With hybrid DFT (HSE06), we obtain for hafnium on the yttrium site in Y6MoO12 (R-3, rhombohedral) (1 of 12 replaced) (remark: doubtful: two programs disagree under PBEsol) an energy of substitution of -0.37 eV.

With N12, we obtain for calcium on the indium site in zincblende indium arsenide (F-43m, cubic) (1 of 16 replaced) (remark: doubtful) an energy of substitution of 0.00 eV.

With hybrid DFT (HSE06), we obtain for sulfur on the boron site in YIr4B4 (P42/n, tetragonal) (1 of 16 replaced) (remark: doubtful: it includes the strain energy of another functional's geometry) an energy of substitution of 1.24 eV.

Calculations on cadmium on the copper site (next to 4 Cu, 2 Fe and 8 Hf) in Hf4FeCu3 (Pmmm, orthorhombic) (1 of 12 replaced) with hybrid DFT (HSE06) (remark: doubtful: the cells may differ in a second way, such as a distortion that only some of them made, so their differences needn't come from the stated change) yield an energy of substitution of 0.60 eV.

With PET-MAD-S 1.6 (machine-learned potential), we obtain for lead on the magnesium site (next to 9 In and 3 Mg) in Mg4In3 (P63/m, hexagonal) (1 of 16 replaced) an energy of substitution of 0.32 eV.

With DFT (r2SCAN), we obtain for Co substituting for Li (site 2 of 5) in Li4WO5 (P-1) (1 in 16) an energy of substitution of 3.32 eV.

Calculations on tantalum on the vanadium site in hexagonal vanadium diboride (1 of 8 replaced) with hybrid DFT (HSE06) yield an energy of substitution of 0.57 eV.

With MACE-MPA-0 (machine-learned potential), we obtain for carbon on the nitrogen site (next to 4 Al) in Ga4Al3N3P4 (Cm, monoclinic) (1 of 9 replaced) an energy of substitution of 2.23 eV.